Relaxed structures from a DFT study of SiCl3 adsorbed on Si-terminated Mo3Si(110) precovered with 4.4 Cl per nm²

They can include metastable forms and reference structures, such as a clean host or a free molecule. Learned potentials proposed many of the starting structures, and made any amorphous part.

A slab (Cl9Mo48Si25), relaxed in rev-vdW-DF2 with the first 32 atoms held:
82
Lattice="11.9807 0 0 -3.9936 11.2955 0 0 0 22.5" pbc="T T F"
Si 5.99 0 6
Si 9.984 1.412 6
Si 1.997 2.824 6
Si 5.99 4.236 6
Si -1.997 5.648 6
Si 1.997 7.06 6
Si 5.99 8.472 6
Si -1.997 9.884 6
Mo 0.499 0.706 6.865
Mo 3.494 0.706 6.865
Mo -0.499 3.53 6.865
Mo 8.486 3.53 6.865
Mo 4.493 6.354 6.865
Mo 7.488 6.354 6.865
Mo 0.499 9.178 6.865
Mo 3.494 9.178 6.865
Mo 7.987 0.706 7.729
Mo 5.99 2.118 7.729
Mo 3.994 3.53 7.729
Mo 1.997 4.942 7.729
Mo 0 6.354 7.729
Mo -1.997 7.766 7.729
Mo 7.987 9.178 7.729
Mo 5.99 10.589 7.729
Mo 1.498 2.118 8.594
Mo 10.483 2.118 8.594
Mo 6.489 4.942 8.594
Mo 9.485 4.942 8.594
Mo 2.496 7.766 8.594
Mo 5.491 7.766 8.594
Mo -1.498 10.589 8.594
Mo 1.498 10.589 8.594
Si 0.001 0.001 9.444
Si 3.994 1.415 9.44
Si 7.987 2.819 9.443
Si 0 4.233 9.437
Si 3.986 5.64 9.423
Si 8.001 7.063 9.425
Si -0.006 8.473 9.437
Si 3.991 9.887 9.446
Mo 9.442 0.618 10.34
Mo 6.53 0.787 10.336
Mo 5.441 3.432 10.338
Mo 2.531 3.625 10.34
Mo 1.439 6.269 10.306
Mo -1.431 6.443 10.327
Mo -2.533 9.079 10.335
Mo 6.54 9.272 10.331
Mo 1.996 0.717 11.093
Mo 10.004 3.542 11.114
Mo 7.994 4.947 11.127
Mo 5.995 6.353 11.065
Mo 3.993 7.758 11.124
Mo 1.966 9.152 11.121
Mo 0.007 2.133 11.171
Mo -0.007 10.585 11.165
Mo 4.393 1.923 12.117
Mo 7.575 2.294 12.107
Mo 3.603 5.123 12.074
Mo 8.39 7.563 12.09
Mo 4.401 10.392 12.104
Mo 7.565 10.774 12.115
Mo -0.423 7.895 12.242
Mo 0.415 4.87 12.271
Si 1.974 6.988 12.64
Si 5.993 0.033 12.708
Si 9.975 1.376 12.711
Si 1.969 2.898 12.724
Si 6.022 4.204 12.685
Si -1.968 5.677 12.668
Si 5.984 8.497 12.689
Si -2.005 9.869 12.677
Cl 3.177 2.11 14.416
Cl 8.756 2.118 14.422
Cl 4.833 4.974 14.381
Cl 7.192 7.707 14.399
Cl 3.154 10.499 14.423
Cl -3.155 10.585 14.425
Si 0.252 5.521 14.684
Cl -0.337 7.716 14.814
Cl -1.279 4.732 15.882
Cl 1.872 5.576 16.006

A slab (Cl9Mo48Si25), relaxed in rev-vdW-DF2 with the first 32 atoms held:
82
Lattice="11.9807 0 0 -3.9936 11.2955 0 0 0 22.5" pbc="T T F"
Si 5.99 0 6
Si 9.984 1.412 6
Si 1.997 2.824 6
Si 5.99 4.236 6
Si -1.997 5.648 6
Si 1.997 7.06 6
Si 5.99 8.472 6
Si -1.997 9.884 6
Mo 0.499 0.706 6.865
Mo 3.494 0.706 6.865
Mo -0.499 3.53 6.865
Mo 8.486 3.53 6.865
Mo 4.493 6.354 6.865
Mo 7.488 6.354 6.865
Mo 0.499 9.178 6.865
Mo 3.494 9.178 6.865
Mo 7.987 0.706 7.729
Mo 5.99 2.118 7.729
Mo 3.994 3.53 7.729
Mo 1.997 4.942 7.729
Mo 0 6.354 7.729
Mo -1.997 7.766 7.729
Mo 7.987 9.178 7.729
Mo 5.99 10.589 7.729
Mo 1.498 2.118 8.594
Mo 10.483 2.118 8.594
Mo 6.489 4.942 8.594
Mo 9.485 4.942 8.594
Mo 2.496 7.766 8.594
Mo 5.491 7.766 8.594
Mo -1.498 10.589 8.594
Mo 1.498 10.589 8.594
Si 3.998 1.419 9.434
Si 7.984 2.822 9.448
Si -0.003 4.236 9.443
Si 3.994 5.637 9.424
Si 7.999 7.064 9.428
Si -0.006 8.485 9.444
Si 4 9.887 9.439
Si -3.984 11.29 9.432
Mo 9.432 0.627 10.33
Mo 6.535 0.782 10.325
Mo 5.452 3.44 10.344
Mo 2.536 3.625 10.336
Mo 1.431 6.28 10.302
Mo -1.443 6.451 10.32
Mo 6.576 9.262 10.339
Mo -2.544 9.059 10.369
Mo 2.003 0.721 11.085
Mo 9.997 3.526 11.115
Mo 8.005 4.952 11.143
Mo 6.008 6.359 11.101
Mo 3.986 7.758 11.078
Mo 1.979 9.165 11.148
Mo 0.004 2.13 11.163
Mo 0.006 10.6 11.158
Mo 4.394 1.929 12.094
Mo 7.576 2.267 12.146
Mo 3.602 5.12 12.065
Mo 4.372 10.451 12.061
Mo 7.6 10.816 12.09
Mo -0.41 7.896 12.235
Mo 0.433 4.873 12.264
Mo 8.329 7.489 12.254
Si -1.931 5.642 12.643
Si 1.993 6.989 12.635
Si 5.967 8.446 12.646
Si 6.063 0.074 12.704
Si 9.961 1.371 12.722
Si 1.969 2.903 12.719
Si 6.032 4.18 12.702
Si -1.981 9.886 12.67
Cl 3.181 2.114 14.403
Cl 4.869 5.01 14.373
Cl 5.046 9.31 14.424
Cl -3.197 10.6 14.382
Cl 8.755 2.041 14.488
Cl 8.132 7.394 14.62
Si 0.265 5.516 14.677
Cl -0.332 7.71 14.787
Cl -1.268 4.717 15.855
Cl 1.883 5.586 15.997

A slab (Cl9Mo48Si25), relaxed in rev-vdW-DF2 with the first 32 atoms held:
82
Lattice="11.9807 0 0 -3.9936 11.2955 0 0 0 22.5" pbc="T T F"
Si 5.99 0 6
Si 9.984 1.412 6
Si 1.997 2.824 6
Si 5.99 4.236 6
Si -1.997 5.648 6
Si 1.997 7.06 6
Si 5.99 8.472 6
Si -1.997 9.884 6
Mo 0.499 0.706 6.865
Mo 3.494 0.706 6.865
Mo -0.499 3.53 6.865
Mo 8.486 3.53 6.865
Mo 4.493 6.354 6.865
Mo 7.488 6.354 6.865
Mo 0.499 9.178 6.865
Mo 3.494 9.178 6.865
Mo 7.987 0.706 7.729
Mo 5.99 2.118 7.729
Mo 3.994 3.53 7.729
Mo 1.997 4.942 7.729
Mo 0 6.354 7.729
Mo -1.997 7.766 7.729
Mo 7.987 9.178 7.729
Mo 5.99 10.589 7.729
Mo 1.498 2.118 8.594
Mo 10.483 2.118 8.594
Mo 6.489 4.942 8.594
Mo 9.485 4.942 8.594
Mo 2.496 7.766 8.594
Mo 5.491 7.766 8.594
Mo -1.498 10.589 8.594
Mo 1.498 10.589 8.594
Si 11.976 0.004 9.432
Si 3.996 1.415 9.427
Si 7.99 2.817 9.428
Si 0.013 4.239 9.426
Si 3.987 5.65 9.434
Si 7.981 7.065 9.448
Si 4 9.891 9.435
Si 0.011 8.474 9.453
Mo 6.534 0.794 10.313
Mo 5.432 3.444 10.306
Mo 2.562 3.622 10.323
Mo 1.468 6.261 10.335
Mo -1.442 6.447 10.333
Mo -2.537 9.086 10.336
Mo 6.527 9.273 10.344
Mo 9.418 0.599 10.369
Mo 2.023 0.722 11.104
Mo 0.009 2.127 11.126
Mo 9.987 3.531 11.069
Mo 7.989 4.93 11.127
Mo 5.96 6.314 11.109
Mo 2.017 9.219 11.128
Mo 0.017 10.622 11.15
Mo 3.991 7.77 11.165
Mo 7.579 2.27 12.095
Mo 0.407 4.749 12.09
Mo 8.414 7.567 12.093
Mo -0.412 7.96 12.105
Mo 7.604 10.795 12.085
Mo 3.573 5.073 12.238
Mo 4.399 2.054 12.263
Mo 4.328 10.349 12.261
Si 5.973 4.157 12.639
Si 6.008 0.124 12.692
Si 10.021 1.404 12.685
Si 2.023 2.861 12.664
Si -1.996 5.672 12.695
Si 1.996 7.041 12.681
Si 5.995 8.433 12.663
Si -1.985 9.858 12.701
Cl 8.837 2.155 14.383
Cl -0.768 4.906 14.402
Cl 7.094 7.735 14.406
Cl 0.878 7.798 14.418
Cl -3.239 10.59 14.396
Cl 4.34 10.176 14.64
Si 4.226 2.697 14.686
Cl 3.673 4.902 14.807
Cl 2.66 1.939 15.858
Cl 5.833 2.714 16.017

A slab (Cl9Mo48Si25), relaxed in rev-vdW-DF2 with the first 32 atoms held:
82
Lattice="11.9807 0 0 -3.9936 11.2955 0 0 0 22.5" pbc="T T F"
Si 5.99 0 6
Si 9.984 1.412 6
Si 1.997 2.824 6
Si 5.99 4.236 6
Si -1.997 5.648 6
Si 1.997 7.06 6
Si 5.99 8.472 6
Si -1.997 9.884 6
Mo 0.499 0.706 6.865
Mo 3.494 0.706 6.865
Mo -0.499 3.53 6.865
Mo 8.486 3.53 6.865
Mo 4.493 6.354 6.865
Mo 7.488 6.354 6.865
Mo 0.499 9.178 6.865
Mo 3.494 9.178 6.865
Mo 7.987 0.706 7.729
Mo 5.99 2.118 7.729
Mo 3.994 3.53 7.729
Mo 1.997 4.942 7.729
Mo 0 6.354 7.729
Mo -1.997 7.766 7.729
Mo 7.987 9.178 7.729
Mo 5.99 10.589 7.729
Mo 1.498 2.118 8.594
Mo 10.483 2.118 8.594
Mo 6.489 4.942 8.594
Mo 9.485 4.942 8.594
Mo 2.496 7.766 8.594
Mo 5.491 7.766 8.594
Mo -1.498 10.589 8.594
Mo 1.498 10.589 8.594
Si 4.001 1.42 9.432
Si 7.983 2.82 9.438
Si -0.002 4.24 9.433
Si 3.995 5.641 9.431
Si 7.995 7.064 9.43
Si -0.005 8.478 9.436
Si 3.998 9.884 9.443
Si -3.977 11.292 9.438
Mo 9.437 0.623 10.33
Mo 6.547 0.777 10.334
Mo 5.438 3.45 10.338
Mo 2.539 3.623 10.316
Mo 1.432 6.275 10.305
Mo -1.442 6.452 10.32
Mo 6.575 9.262 10.34
Mo -2.55 9.058 10.37
Mo 2.013 0.737 11.104
Mo 10.005 3.533 11.103
Mo 8.004 4.956 11.14
Mo 6.002 6.352 11.113
Mo 3.983 7.751 11.088
Mo 0 10.583 11.13
Mo 0.018 2.146 11.152
Mo 1.972 9.155 11.158
Mo 4.356 1.954 12.086
Mo 7.601 2.289 12.094
Mo 3.597 5.082 12.102
Mo 4.363 10.442 12.078
Mo 7.603 10.822 12.083
Mo -0.407 7.894 12.237
Mo 0.426 4.865 12.256
Mo 8.332 7.498 12.253
Si -1.935 5.641 12.641
Si 1.997 6.967 12.638
Si 5.964 8.448 12.648
Si 6.052 0.013 12.711
Si 9.978 1.383 12.71
Si 2.059 2.927 12.711
Si 6.025 4.173 12.703
Si -1.969 9.889 12.668
Cl 4.94 0.895 14.446
Cl 8.71 2.041 14.447
Cl 4.879 4.909 14.435
Cl 5.056 9.344 14.423
Cl -3.153 10.632 14.379
Cl 8.139 7.428 14.618
Si 0.247 5.506 14.676
Cl -0.331 7.706 14.785
Cl -1.31 4.723 15.835
Cl 1.852 5.56 16.012

A slab (Cl6Mo48Si24), relaxed in rev-vdW-DF2 with the first 32 atoms held:
78
Lattice="11.9807 0 0 -3.9936 11.2955 0 0 0 22.5" pbc="T T F"
Si 5.99 0 6
Si 9.984 1.412 6
Si 1.997 2.824 6
Si 5.99 4.236 6
Si -1.997 5.648 6
Si 1.997 7.06 6
Si 5.99 8.472 6
Si -1.997 9.884 6
Mo 0.499 0.706 6.865
Mo 3.494 0.706 6.865
Mo -0.499 3.53 6.865
Mo 8.486 3.53 6.865
Mo 4.493 6.354 6.865
Mo 7.488 6.354 6.865
Mo 0.499 9.178 6.865
Mo 3.494 9.178 6.865
Mo 7.987 0.706 7.729
Mo 5.99 2.118 7.729
Mo 3.994 3.53 7.729
Mo 1.997 4.942 7.729
Mo 0 6.354 7.729
Mo -1.997 7.766 7.729
Mo 7.987 9.178 7.729
Mo 5.99 10.589 7.729
Mo 1.498 2.118 8.594
Mo 10.483 2.118 8.594
Mo 6.489 4.942 8.594
Mo 9.485 4.942 8.594
Mo 2.496 7.766 8.594
Mo 5.491 7.766 8.594
Mo -1.498 10.589 8.594
Mo 1.498 10.589 8.594
Si 11.974 0.004 9.441
Si 4 1.408 9.441
Si 0.003 4.225 9.432
Si 3.991 5.644 9.427
Si 7.989 7.064 9.427
Si -0.003 8.483 9.432
Si 7.989 2.826 9.454
Si 3.992 9.882 9.454
Mo 9.444 0.622 10.336
Mo 6.53 0.79 10.336
Mo 5.448 3.437 10.342
Mo 2.564 3.606 10.328
Mo 1.45 6.259 10.317
Mo -1.45 6.448 10.317
Mo -2.564 9.101 10.328
Mo 6.532 9.27 10.342
Mo 1.997 0.706 11.09
Mo 10.009 3.557 11.122
Mo 8.003 4.963 11.148
Mo 5.99 6.354 11.077
Mo 3.979 7.745 11.148
Mo 1.972 9.151 11.122
Mo 0.012 2.131 11.167
Mo -0.011 10.577 11.167
Mo 4.405 1.92 12.121
Mo 7.572 2.297 12.109
Mo 0.464 4.875 12.12
Mo 3.567 5.103 12.092
Mo 8.412 7.604 12.092
Mo -0.464 7.832 12.119
Mo 4.409 10.41 12.11
Mo 7.574 10.787 12.12
Si 6.004 0.033 12.71
Si 9.971 1.379 12.71
Si 2.001 2.876 12.7
Si 6.016 4.212 12.691
Si -1.925 5.701 12.699
Si 1.926 7.007 12.699
Si 5.965 8.496 12.692
Si -2.001 9.831 12.699
Cl 3.197 2.064 14.42
Cl 8.796 2.182 14.438
Cl 4.813 4.973 14.404
Cl 7.168 7.733 14.406
Cl 3.184 10.524 14.439
Cl -3.196 10.642 14.419
